Calculated properties

[harmonic transition-state theory on RPBE//rev-vdW-DF2] SiHCl₃(ads) → SiHCl₂(ads) + Cl(ads) on Si-terminated PtSi(011), axes b < a < c, at an F precoverage of 5.1 nm⁻², periodic surface cell of 1.58 square nanometres: log10 of the reaction probability per collision from the gas (300 °C, if the layer doesn't block it) = -29.9
[harmonic transition-state theory on RPBE//rev-vdW-DF2] reaction Ni(EtCp)2* → Ni(EtCp)* + (EtCp)* on Ni/Si-terminated NiSi(111) precovered with 5.2 Cl per nm², periodic surface cell of 1.54 square nanometres (remark: the layer rearranges into a higher form than its reference, and a lower one may exist; the search may have missed a lower arrangement of the layer; a lower path may have been missed; any barrier to entering the layer is left out; DFT didn't follow the whole path; the saddle is mainly another motion than the bond's breaking; may be too fast, as any rise to the separated fragments isn't counted): log10 of the reaction probability per collision from the gas (300 °C, if the layer doesn't block it) = -27.7
[harmonic transition-state theory on RPBE//rev-vdW-DF2] elementary step Ir(acac)(CO)₂* → Ir(CO)₂* + acac* on Ir(111) predosed with Zn to 15.5 per nm², 1.61 nm² cell, acac: acetylacetonate (remark: DFT didn't follow the whole path; may be too fast, as any rise to the separated fragments isn't counted): log10 of the reaction probability per collision from the gas (300 °C) = -22.8
[harmonic transition-state theory on r²SCAN+rVV10//rev-vdW-DF2] SiHCl₃* dissociation into SiCl₃* and H* on the Si-terminated (112) surface of tetragonal WSi₂ with 14.5 preadsorbed F atoms per nm², periodic surface cell of 1.24 square nanometres (remark: the same calculation in rev-vdW-DF2 missed its lab check on clean surfaces' barriers; the layer has a lower arrangement that the search missed; the surface itself rearranges; counts from the reactant's rearranged layer; may include a further rebuilding of the surface; the barrier may be too low, as DFT didn't follow the whole path; may be too fast, as any rise to the separated fragments isn't counted): log10 of the reaction probability per collision from the gas (300 °C, if the layer doesn't block it) = -13.7
[harmonic transition-state theory on optB88-vdW//rev-vdW-DF2] reaction Ni(CH2CHCH2)(Cp)* → Ni(CH2CHCH2)* + (Cp)* on Ni-terminated δ-Ni2Si(100) (axes b < a < c) precovered with 2.9 N(CH3)2 per nm², periodic surface cell of 1.05 square nanometres (remark: the same calculation in rev-vdW-DF2 missed its lab check on clean surfaces' barriers; the barrier may be too high, as the path starts above the reactants' lowest state; the layer rearranges into a higher form than its reference, and a lower one may exist; may be too fast, as any rise to the separated fragments isn't counted): log10 of the reaction probability per collision from the gas (300 °C, if the layer doesn't block it) = -5.1
[harmonic transition-state theory on optB88-vdW//rev-vdW-DF2] elementary step *SiH₂I₂ → *SiHI₂ + *H on Si-terminated C54-TiSi₂(111) in the presence of 3.7 preadsorbed N(CH₃)₂ per nm², periodic surface cell of 1.36 square nanometres (remark: the same calculation in rev-vdW-DF2 missed its lab check on clean surfaces' barriers): log10 of the reaction probability per collision from the gas (300 °C, if the layer doesn't block it) = -6.9
[harmonic transition-state theory on rev-vdW-DF2] CH₃OH* → CH₃O* + H* on Cp-precovered Rh(111) (1.9 Cp/nm²), periodic surface cell of 1.57 square nanometres (remark: this method missed its lab check on clean surfaces' barriers; any barrier to entering the layer is left out): log10 of the reaction probability per collision from the gas (300 °C, if the layer doesn't block it) = -3.4
[harmonic transition-state theory on RPBE//rev-vdW-DF2] HCOOH* → HCO* + OH* on PF₃/Ru(0001) (PF₃ precoverage = 2.9 nm⁻²), periodic surface cell of 1.02 square nanometres (remark: any barrier to entering the layer is left out): log10 of the reaction probability per collision from the gas (300 °C, if the layer doesn't block it) = -9.7
[harmonic transition-state theory on r²SCAN+rVV10//rev-vdW-DF2] the reaction Ru(dmbd)(CO)3* → Ru(dmbd)(CO)2* + CO* on Al-terminated RuAl(100) precovered with 1.9 CH3CH(CH2)CH3 per nm², 1.61 nm² cell, dmbd: 2,3-dimethylbutadiene (remark: the same calculation in rev-vdW-DF2 missed its lab check on clean surfaces' barriers; the saddle has no imaginary mode on a rigid slab; any barrier to entering the layer is left out; may be too fast, as any rise to the separated fragments isn't counted): log10 of the reaction probability per collision from the gas (300 °C, if the layer doesn't block it) = -0.3
[harmonic transition-state theory on optB88-vdW//rev-vdW-DF2] the reaction Al(CH3)3* → Al(CH3)2* + CH3* on Mo(110) precovered with 6.2 O per nm², 1.12 nm² cell (remark: the same calculation in rev-vdW-DF2 missed its lab check on clean surfaces' barriers; may be too fast, as any rise to the separated fragments isn't counted): log10 of the reaction probability per collision from the gas (300 °C, if the layer doesn't block it) = 0.0
[harmonic transition-state theory on rev-vdW-DF2] the reaction NiCp(NO)* → Ni(Cp)* + NO* on Si-terminated NiSi2(111) precovered with 7.8 Cl per nm², 1.15 nm² cell (remark: this method missed its lab check on clean surfaces' barriers; the surface itself rearranges; the layer rearranges into a higher form than its reference, and a lower one may exist; any barrier to entering the layer is left out; only an estimate, as no saddle converged; may be too fast, as any rise to the separated fragments isn't counted): log10 of the reaction probability per collision from the gas (300 °C, if the layer doesn't block it) = -12.0
[harmonic transition-state theory on RPBE//rev-vdW-DF2] the reaction AlH3(N(CH3)3)* → AlH2(N(CH3)3)* + H* on Al-terminated Al3Ta(110) precovered with 7.2 Cl per nm², 1.4 nm² cell (remark: the layer has a lower arrangement that the search missed; the surface itself rearranges; may include a further rebuilding of the surface; may be too fast, as any rise to the separated fragments isn't counted): log10 of the reaction probability per collision from the gas (300 °C, if the layer doesn't block it) = -6.4
[harmonic transition-state theory on RPBE//rev-vdW-DF2] SiH₂I₂* dissociation into SiHI₂* and H* on the Si-terminated (112) surface of tetragonal MoSi₂ with 5.6 preadsorbed I atoms per nm², periodic surface cell of 1.24 square nanometres (remark: the barrier may be far too high, as the path may not begin at the reactant's lowest pose; the surface itself rearranges; the layer rearranges into a higher form than its reference, and a lower one may exist; the search may have missed a lower arrangement of the layer): log10 of the reaction probability per collision from the gas (300 °C, if the layer doesn't block it) = -28.1
[harmonic transition-state theory on rev-vdW-DF2] reaction NbF₅* → NbF₄* + F* on Si-terminated NbSi₂(101̄2) precovered with 6.5 CH₃ per nm², periodic surface cell of 1.53 square nanometres (remark: this method missed its lab check on clean surfaces' barriers; the surface itself rearranges; the layer rearranges into a higher form than its reference, and a lower one may exist; may include a further rebuilding of the surface; only an estimate, as no saddle converged; may be too fast, as any rise to the separated fragments isn't counted): log10 of the reaction probability per collision from the gas (300 °C, if the layer doesn't block it) = -11.6
[harmonic transition-state theory on rev-vdW-DF2] the reaction AlH3(N(CH3)3)* → AlH2(N(CH3)3)* + H* on Al-terminated Al3Ti(110) precovered with 6.4 I per nm², 1.4 nm² cell (remark: this method missed its lab check on clean surfaces' barriers; the layer has a lower arrangement that the search missed; any barrier to entering the layer is left out; may be too fast, as any rise to the separated fragments isn't counted): log10 of the reaction probability per collision from the gas (300 °C, if the layer doesn't block it) = 0.0
[harmonic transition-state theory on rev-vdW-DF2] dissociation of adsorbed MoF₅ into adsorbed MoF₄ and adsorbed F on the Si-terminated (110) surface of Mo₃Si precovered with 14.8 F per nm², periodic surface cell of 1.35 square nanometres (remark: this method missed its lab check on clean surfaces' barriers; the layer has a lower arrangement that the search missed; the surface itself rearranges; the layer rearranges into a higher form than its reference, and a lower one may exist; may include a further rebuilding of the surface; only an estimate, as no saddle converged; may be too fast, as any rise to the separated fragments isn't counted): log10 of the reaction probability per collision from the gas (300 °C, if the layer doesn't block it) = -13.9
[harmonic transition-state theory on rev-vdW-DF2] reaction SiH₃Cl* → SiH₂Cl* + H* on Si-terminated TaSi₂(101̄2) precovered with 7.9 CH₃ per nm², periodic surface cell of 1.53 square nanometres (remark: this method missed its lab check on clean surfaces' barriers; the layer has a lower arrangement that the search missed; the surface itself rearranges; any barrier to entering the layer is left out): log10 of the reaction probability per collision from the gas (300 °C, if the layer doesn't block it) = -1.4
[harmonic transition-state theory on optB88-vdW//rev-vdW-DF2] reaction TiCpCl3* → TiCpCl2* + Cl* on Al-terminated γ-TiAl(110) precovered with 3.7 CH3CH(CH2)CH3 per nm², periodic surface cell of 1.37 square nanometres (remark: the same calculation in rev-vdW-DF2 missed its lab check on clean surfaces' barriers; the barrier may be too high, as the path starts above the reactants' lowest state; the surface itself rearranges; the layer rearranges into a higher form than its reference, and a lower one may exist; may include a further rebuilding of the surface; may be too fast, as any rise to the separated fragments isn't counted): log10 of the reaction probability per collision from the gas (300 °C, if the layer doesn't block it) = -4.7
[harmonic transition-state theory on r²SCAN+rVV10//rev-vdW-DF2] reaction Sc(N(CH3)2)3* → Sc(N(CH3)2)2* + N(CH3)2* on Al/Sc-terminated Al3Sc(111) precovered with 3.4 N(CH3)2 per nm², periodic surface cell of 2.03 square nanometres (remark: the same calculation in rev-vdW-DF2 missed its lab check on clean surfaces' barriers; the layer rearranges into a higher form than its reference, and a lower one may exist; may be too fast, as any rise to the separated fragments isn't counted): log10 of the reaction probability per collision from the gas (300 °C, if the layer doesn't block it) = -6.4
[harmonic transition-state theory on RPBE//rev-vdW-DF2] reaction Cu(iPr-amd)* → Cu(CH3CH(CH2)NC(CH3)NCH(CH3)CH3)* + H* on Al-terminated θ-CuAl2(001) precovered with 3.8 CH3 per nm², 1.83 nm² cell, iPr-amd: N,N'-diisopropylacetamidinate (remark: the surface itself rearranges; the search may have missed a lower arrangement of the layer; may be too fast, as any rise to the separated fragments isn't counted): log10 of the reaction probability per collision from the gas (300 °C, if the layer doesn't block it) = -1.0